Relaxed structures from a DFT study of interstitial Zn at the Al core of the 30° Shockley partial in AlP (F-43m)

They can include metastable forms and reference structures, such as a clean host or a free molecule. Learned potentials proposed many of the starting structures, and made any amorphous part.

The defect in the dipole's cell (Al288P288Zn, charge +2), relaxed in r2SCAN:
577
Lattice="20.7067 -18.9869 0.9243 19.6401 18.9869 -0.847 0 0 15.4947" pbc="T T T"
P 12.064 9.081 -0.362
Al 27.737 9.876 -0.305
P 16.597 5.923 -0.198
P 23.315 5.916 -0.166
Al 18.838 6.704 -0.165
Al 25.537 6.711 -0.217
P 18.814 9.073 -0.183
P 25.516 9.074 -0.227
Al 14.317 9.861 -0.249
Al 21.051 9.859 -0.177
P 14.344 12.243 -0.231
Al 16.598 13.02 -0.156
Al 23.286 13.017 -0.175
P 21.153 2.753 -0.083
Al 23.373 3.55 -0.104
Al 16.664 3.556 -0.13
P 21.054 12.229 -0.147
P 16.663 15.396 -0.072
P 23.308 15.388 -0.104
Al 18.917 16.201 -0.05
Al 14.693 0.403 0.041
Al 21.274 0.386 0.036
P 12.531 -0.445 0.127
Al 25.938 -2.776 0.232
Al 12.556 -2.819 0.272
P 28.289 -6.712 0.376
Al 10.359 -6.077 0.447
P 30.549 -3.499 0.388
Al 30.535 -5.904 0.467
P 10.396 -3.753 0.452
P 8.1 -6.759 0.569
Al 5.883 -2.795 0.68
Al 32.81 -2.763 0.746
P 5.933 -0.412 0.813
Al 3.777 0.428 0.917
P 39.814 -0.409 1.018
P 32.908 -0.349 1.045
Al 37.608 0.403 1.078
P 4.088 2.783 1.156
Al 6.365 3.551 1.223
P 6.419 5.923 1.325
Al 33.328 3.631 1.393
P 33.346 5.981 1.445
P 31.082 2.892 1.533
Al 8.68 6.682 1.501
P 9.254 -0.593 1.612
P 11.029 2.714 1.608
P 13.213 5.918 1.649
Al 28.869 6.776 1.608
P 28.868 9.126 1.617
Al 10.941 9.888 1.556
Al 13.268 3.546 1.723
P 26.666 5.932 1.713
Al 15.461 6.705 1.727
P 15.447 9.079 1.699
Al 24.399 9.859 1.72
P 24.396 12.226 1.746
P 17.793 2.759 1.829
P 24.499 2.756 1.838
Al 20.026 3.547 1.843
Al 26.704 3.567 1.782
P 19.963 5.915 1.78
Al 22.194 6.703 1.772
P 22.169 9.071 1.757
Al 17.693 9.86 1.752
P 17.709 12.235 1.783
Al 19.951 13.024 1.8
P 28.981 -0.431 1.89
P 20.003 15.398 1.88
Al 22.242 16.203 1.86
P 15.72 -0.399 2.031
P 22.414 -0.411 1.979
Al 11.359 0.385 1.982
Al 17.94 0.395 1.987
Al 24.625 0.39 1.963
P 18.1 -16.213 2.12
Al 20.338 -15.412 2.084
P 20.324 -3.562 2.107
Al 15.85 -2.768 2.135
Al 22.556 -2.778 2.115
P 20.393 -13.042 2.162
Al 22.636 -12.255 2.173
Al 15.943 -12.232 2.217
P 15.94 -9.868 2.245
P 22.654 -9.882 2.202
Al 18.175 -9.084 2.202
Al 24.899 -9.101 2.246
P 18.15 -6.716 2.188
P 24.889 -6.726 2.221
Al 20.384 -5.932 2.173
P 13.633 -3.571 2.231
P 27.086 -3.566 2.205
Al 13.676 -5.941 2.268
Al 27.132 -5.942 2.292
Al 9.225 -2.898 2.303
Al 29.324 -2.764 2.259
Al 31.012 0.641 2.324
P 29.407 -9.913 2.384
Al 11.468 -9.102 2.376
P 11.454 -6.745 2.408
P 31.667 -6.702 2.432
Al 6.981 -5.978 2.517
Al 33.923 -5.933 2.612
P 6.998 -3.615 2.567
Al 7.244 0.395 2.623
P 33.97 -3.538 2.683
Al 36.249 -2.782 2.785
P 2.75 -0.408 2.864
Al 0.543 0.404 2.916
P 36.42 -0.404 2.959
Al 34.224 0.43 3.065
P 7.543 2.716 3.144
P 34.382 2.789 3.305
Al 32.239 6.753 3.408
Al 9.825 3.46 3.481
Al 29.999 3.677 3.545
P 9.818 5.855 3.465
P 29.996 6.018 3.521
P 12.065 9.079 3.514
Al 12.063 6.688 3.565
P 25.524 9.083 3.646
Al 14.313 9.871 3.621
Al 27.747 9.889 3.568
P 14.332 12.257 3.637
P 14.405 2.753 3.699
P 27.838 2.752 3.7
Al 16.653 3.543 3.749
P 16.593 5.914 3.677
P 23.322 5.918 3.707
Al 18.835 6.7 3.71
Al 25.544 6.718 3.656
P 18.816 9.072 3.691
Al 21.054 9.862 3.697
P 21.067 12.235 3.726
Al 16.587 13.029 3.716
Al 23.301 13.029 3.698
P 21.159 2.755 3.789
Al 23.377 3.551 3.77
P 16.638 15.407 3.798
P 23.358 15.406 3.768
Al 18.892 16.203 3.822
P 19.083 -0.406 3.918
P 25.725 -0.416 3.925
Al 14.538 0.393 3.936
Al 21.296 0.388 3.907
Al 27.93 0.371 3.869
P 21.435 -16.211 4.015
Al 23.684 -15.414 4.026
Al 19.201 -2.773 4.037
P 12.278 -0.409 4.048
Al 16.987 -15.408 4.065
P 17.038 -13.038 4.14
P 23.751 -13.042 4.112
Al 19.277 -12.248 4.106
P 19.288 -9.877 4.137
Al 21.528 -9.092 4.135
P 21.509 -6.721 4.118
Al 17.032 -5.932 4.127
Al 23.749 -5.942 4.145
P 16.978 -3.564 4.067
P 23.692 -3.571 4.073
Al 25.926 -2.78 4.113
Al 26.002 -12.26 4.177
P 26.033 -9.881 4.195
Al 14.828 -9.088 4.195
P 14.806 -6.725 4.188
P 28.294 -6.705 4.249
P 30.567 -3.469 4.246
Al 12.492 -2.774 4.152
P 12.601 -9.884 4.279
Al 28.283 -9.098 4.298
Al 10.306 -5.916 4.329
Al 30.539 -5.88 4.337
P 10.258 -3.511 4.341
P 8.095 -6.736 4.444
Al 5.959 -2.792 4.549
Al 32.859 -2.767 4.639
P 6.226 -0.416 4.639
Al 3.963 0.394 4.763
P 39.731 -0.406 4.889
Al 37.52 0.404 4.947
Al 31.112 0.642 4.915
P 33.187 -0.427 5.016
P 4.12 2.764 5.022
Al 6.384 3.54 5.08
P 6.428 5.916 5.187
Al 33.34 3.645 5.281
P 33.36 5.995 5.328
Al 8.684 6.682 5.368
Al 10.939 9.892 5.427
P 10.984 2.684 5.508
P 31.127 2.917 5.457
P 13.201 5.9 5.527
Al 28.876 6.766 5.48
P 28.869 9.118 5.488
Al 13.244 3.521 5.607
Al 26.71 3.562 5.63
P 26.669 5.929 5.582
Al 15.452 6.697 5.598
Al 22.198 6.7 5.645
P 15.441 9.075 5.567
P 22.169 9.068 5.63
Al 17.689 9.86 5.622
Al 24.399 9.853 5.594
P 17.707 12.235 5.647
P 24.392 12.219 5.625
P 17.801 2.759 5.7
P 24.5 2.755 5.71
Al 20.033 3.546 5.717
P 19.966 5.914 5.653
Al 19.95 13.027 5.667
P 20.004 15.402 5.738
Al 22.243 16.209 5.715
P 15.74 -0.406 5.843
P 29.163 -0.37 5.8
Al 17.955 0.394 5.832
Al 24.608 0.388 5.845
P 22.4 -0.413 5.865
P 18.072 -16.213 5.988
Al 20.317 -15.412 5.955
P 20.385 -13.042 6.035
Al 22.629 -12.248 6.047
P 20.322 -3.562 5.989
Al 15.852 -2.773 5.991
Al 22.552 -2.779 5.993
Al 15.95 -12.223 6.095
P 15.943 -9.861 6.126
P 22.654 -9.876 6.075
Al 18.177 -9.08 6.08
Al 24.9 -9.094 6.122
P 18.149 -6.713 6.068
P 24.897 -6.717 6.094
Al 13.68 -5.948 6.125
Al 20.383 -5.931 6.051
P 13.636 -3.58 6.063
P 27.113 -3.546 6.074
Al 29.356 -2.725 6.122
Al 11.236 0.374 6.067
Al 11.469 -9.11 6.216
P 11.457 -6.753 6.212
Al 27.141 -5.927 6.163
P 29.408 -9.914 6.255
P 31.663 -6.699 6.303
Al 6.977 -5.992 6.405
Al 9.197 -2.894 6.405
Al 33.923 -5.943 6.501
P 6.976 -3.632 6.481
P 33.971 -3.563 6.589
Al 36.243 -2.78 6.673
P 2.765 -0.398 6.662
Al 0.548 0.405 6.735
Al 7.119 0.417 6.711
P 36.431 -0.407 6.891
Al 34.231 0.428 6.991
P 7.504 2.752 7.04
P 9.206 -0.585 7.083
P 34.397 2.792 7.191
P 9.81 5.869 7.341
Al 32.236 6.77 7.283
Al 9.801 3.479 7.369
Al 29.994 3.655 7.405
P 30.001 6.005 7.398
Al 12.059 6.693 7.439
P 12.064 9.082 7.386
Al 27.743 9.865 7.443
P 16.597 5.924 7.548
Al 25.547 6.704 7.529
P 25.52 9.069 7.521
Al 14.317 9.861 7.496
P 14.344 12.241 7.513
P 14.428 2.757 7.568
P 27.824 2.782 7.57
Al 23.385 3.546 7.645
Al 16.664 3.557 7.616
P 23.322 5.913 7.583
Al 18.838 6.705 7.581
P 18.813 9.075 7.562
Al 21.05 9.86 7.569
P 21.053 12.231 7.598
Al 16.596 13.023 7.588
Al 23.285 13.018 7.571
P 23.307 15.389 7.641
Al 27.963 0.423 7.687
P 21.162 2.753 7.667
P 16.661 15.399 7.668
Al 18.914 16.204 7.694
P 19.058 -0.4 7.801
P 25.763 -0.405 7.776
Al 14.693 0.403 7.788
Al 21.284 0.386 7.792
P 21.435 -16.211 7.875
Al 16.99 -15.407 7.947
Al 23.688 -15.416 7.884
P 16.962 -3.556 7.943
P 23.704 -3.564 7.944
Al 19.19 -2.768 7.913
P 12.531 -0.445 7.875
P 17.044 -13.037 8.017
P 23.752 -13.044 7.976
Al 26.006 -12.27 8.044
Al 19.28 -12.246 7.982
P 19.293 -9.875 8.011
Al 21.532 -9.089 8.01
P 21.516 -6.718 7.992
Al 17.023 -5.925 8.003
Al 23.755 -5.936 8.017
Al 12.556 -2.82 8.02
Al 25.94 -2.771 7.976
P 26.033 -9.889 8.066
Al 14.819 -9.079 8.071
P 14.791 -6.712 8.066
P 28.292 -6.709 8.122
P 30.557 -3.478 8.122
P 12.584 -9.855 8.156
Al 28.283 -9.101 8.17
Al 10.36 -6.079 8.195
Al 30.536 -5.883 8.211
P 10.396 -3.755 8.2
P 8.103 -6.768 8.317
Al 5.882 -2.795 8.426
Al 32.832 -2.746 8.52
P 5.93 -0.412 8.558
Al 3.773 0.428 8.66
P 39.81 -0.407 8.759
Al 37.599 0.399 8.812
P 33.026 -0.378 8.878
P 4.086 2.783 8.902
Al 6.363 3.551 8.97
P 6.418 5.924 9.072
Al 33.331 3.631 9.155
P 33.357 5.985 9.197
Al 8.68 6.683 9.248
P 31.096 2.934 9.335
Al 10.939 9.892 9.302
P 9.252 -0.594 9.358
P 11.028 2.714 9.355
P 13.213 5.917 9.396
Al 28.885 6.758 9.355
P 15.446 9.078 9.445
P 28.873 9.114 9.368
Al 13.268 3.545 9.47
Al 26.723 3.565 9.518
P 19.963 5.916 9.525
P 26.675 5.93 9.463
Al 15.461 6.704 9.473
Al 22.195 6.704 9.516
P 22.169 9.072 9.502
Al 17.692 9.861 9.497
Al 24.399 9.858 9.463
P 17.709 12.235 9.526
P 24.396 12.226 9.491
Al 19.95 13.025 9.545
P 17.794 2.76 9.575
P 24.515 2.756 9.591
Al 20.027 3.548 9.588
P 20.003 15.399 9.624
Al 22.241 16.204 9.605
P 22.439 -0.406 9.735
P 29.013 -0.42 9.654
Al 11.357 0.384 9.729
Al 17.94 0.396 9.734
Al 24.66 0.39 9.714
Al 20.33 -15.413 9.828
P 15.72 -0.399 9.779
Al 31.08 0.642 9.764
P 18.092 -16.215 9.862
P 20.392 -13.043 9.909
Al 22.635 -12.254 9.919
P 22.655 -9.881 9.949
P 18.153 -6.712 9.936
Al 20.388 -5.928 9.921
P 20.33 -3.558 9.856
P 27.095 -3.562 9.949
Al 15.851 -2.767 9.882
Al 22.563 -2.774 9.863
Al 15.948 -12.227 9.966
P 15.944 -9.864 9.994
Al 18.178 -9.08 9.95
Al 24.9 -9.099 9.993
P 24.892 -6.723 9.967
Al 13.676 -5.941 10.016
Al 27.135 -5.938 10.035
P 13.634 -3.571 9.979
Al 9.224 -2.898 10.049
Al 29.333 -2.755 9.993
P 29.407 -9.912 10.131
Al 11.469 -9.104 10.124
P 11.455 -6.746 10.156
P 31.667 -6.698 10.177
Al 6.981 -5.98 10.262
P 6.997 -3.615 10.313
Al 33.929 -5.949 10.366
P 33.987 -3.569 10.439
Al 7.241 0.395 10.368
Al 36.261 -2.79 10.535
P 2.751 -0.407 10.609
P 36.478 -0.419 10.728
Al 0.544 0.405 10.657
Al 34.276 0.374 10.801
P 7.542 2.716 10.89
P 34.398 2.759 11.055
Al 9.824 3.459 11.228
P 9.817 5.855 11.212
Al 32.248 6.755 11.154
Al 30.024 3.679 11.31
P 30.005 6.02 11.292
Al 12.062 6.687 11.312
P 12.064 9.077 11.259
Al 27.747 9.891 11.31
P 14.404 2.754 11.446
P 16.592 5.914 11.424
Al 25.543 6.72 11.397
P 18.815 9.073 11.437
P 25.523 9.085 11.392
Al 14.316 9.862 11.372
Al 21.053 9.863 11.443
P 14.338 12.243 11.39
Al 23.301 13.029 11.444
P 21.159 2.756 11.534
P 27.854 2.781 11.465
Al 16.652 3.544 11.494
Al 23.377 3.554 11.51
P 23.321 5.921 11.452
Al 18.834 6.701 11.456
P 21.066 12.236 11.472
Al 16.591 13.019 11.465
P 16.648 15.395 11.548
P 23.357 15.406 11.514
Al 21.298 0.39 11.65
Al 27.985 0.422 11.615
Al 18.899 16.199 11.571
P 19.085 -0.404 11.664
P 25.783 -0.403 11.694
Al 14.536 0.394 11.682
P 21.434 -16.21 11.758
Al 16.989 -15.414 11.813
Al 23.684 -15.413 11.771
P 16.979 -3.563 11.814
P 23.706 -3.561 11.821
Al 19.202 -2.771 11.783
P 12.277 -0.409 11.795
P 17.043 -13.042 11.888
P 23.752 -13.041 11.859
Al 26.003 -12.258 11.924
Al 19.28 -12.247 11.853
P 19.291 -9.875 11.884
P 26.034 -9.879 11.942
Al 14.831 -9.086 11.942
Al 21.531 -9.088 11.882
P 14.807 -6.723 11.936
P 21.515 -6.716 11.866
Al 17.034 -5.93 11.875
Al 23.756 -5.935 11.891
Al 12.491 -2.774 11.899
Al 25.944 -2.773 11.857
P 12.604 -9.882 12.03
Al 28.285 -9.094 12.045
P 28.298 -6.7 11.996
P 30.572 -3.458 11.995
Al 10.305 -5.915 12.075
Al 30.542 -5.875 12.083
P 10.256 -3.51 12.088
P 8.094 -6.734 12.189
Al 5.958 -2.792 12.295
Al 32.873 -2.777 12.377
P 6.226 -0.416 12.386
Al 31.181 0.642 12.354
Al 3.962 0.395 12.509
P 39.759 -0.411 12.644
Al 37.557 0.401 12.696
P 33.221 -0.434 12.781
P 4.119 2.764 12.768
Al 6.384 3.54 12.826
P 6.428 5.916 12.934
Al 33.376 3.631 13.026
P 33.362 5.982 13.076
Al 8.684 6.682 13.115
Al 28.865 6.785 13.222
P 28.865 9.133 13.236
Al 10.94 9.889 13.173
P 10.983 2.684 13.255
P 31.155 2.871 13.261
P 13.201 5.899 13.274
P 26.662 5.94 13.331
Al 15.453 6.695 13.347
P 15.443 9.071 13.318
Al 24.397 9.856 13.338
P 17.799 2.76 13.446
Al 13.244 3.521 13.354
Al 26.693 3.577 13.377
P 19.964 5.915 13.399
Al 22.194 6.703 13.389
P 22.167 9.07 13.376
Al 17.69 9.856 13.371
P 17.71 12.231 13.399
P 24.391 12.221 13.371
Al 19.952 13.024 13.416
P 24.491 2.76 13.455
Al 20.03 3.547 13.46
P 20.008 15.399 13.49
Al 22.246 16.208 13.465
P 15.737 -0.405 13.589
P 22.4 -0.411 13.607
P 29.283 -0.336 13.632
Al 17.952 0.394 13.575
Al 24.605 0.394 13.581
P 18.085 -16.215 13.736
Al 20.326 -15.411 13.703
P 20.324 -3.562 13.735
Al 15.851 -2.772 13.738
Al 22.555 -2.778 13.738
P 20.39 -13.04 13.783
Al 15.954 -12.227 13.839
Al 22.632 -12.245 13.794
P 22.658 -9.872 13.822
Al 18.178 -9.081 13.826
P 18.15 -6.714 13.815
P 24.904 -6.708 13.841
Al 20.385 -5.931 13.797
P 13.635 -3.579 13.809
P 27.131 -3.526 13.824
Al 11.235 0.374 13.814
P 15.944 -9.865 13.873
Al 24.905 -9.088 13.868
Al 13.68 -5.946 13.871
Al 27.151 -5.917 13.91
Al 29.384 -2.737 13.891
P 29.408 -9.914 14.002
Al 11.468 -9.105 13.961
P 11.457 -6.749 13.959
P 31.665 -6.701 14.049
Al 6.976 -5.989 14.15
Al 33.926 -5.952 14.248
P 6.975 -3.629 14.228
Al 9.196 -2.892 14.152
P 33.977 -3.568 14.333
Al 36.256 -2.798 14.421
P 2.774 -0.4 14.414
Al 0.56 0.404 14.491
Al 7.119 0.417 14.459
P 36.474 -0.426 14.643
Al 34.302 0.421 14.711
P 9.206 -0.584 14.831
P 7.504 2.753 14.787
P 34.421 2.783 14.944
Al 32.241 6.776 15.023
Zn 31.129 0.76 15.075
Al 9.801 3.479 15.117
Al 29.954 3.706 15.15
P 9.81 5.869 15.088
P 29.996 6.036 15.142
Al 12.059 6.692 15.186
P 14.428 2.757 15.316
P 27.803 2.791 15.316
P 19.05 -0.402 15.544
P 25.736 -0.411 15.518
Al 27.913 0.432 15.458
P 21.44 -16.211 15.625
Al 23.691 -15.416 15.632
Al 17.014 -15.404 15.696
P 23.754 -13.044 15.724
Al 19.284 -12.245 15.729
P 21.516 -6.718 15.739
Al 17.023 -5.926 15.749
P 16.96 -3.557 15.689
P 23.703 -3.564 15.691
Al 19.188 -2.769 15.658
P 17.047 -13.037 15.765
Al 26.007 -12.27 15.791
P 19.294 -9.875 15.758
P 26.033 -9.889 15.814
Al 14.82 -9.078 15.816
Al 21.532 -9.089 15.758
P 14.791 -6.712 15.812
Al 23.755 -5.937 15.764
P 12.583 -9.852 15.901
Al 28.282 -9.105 15.917
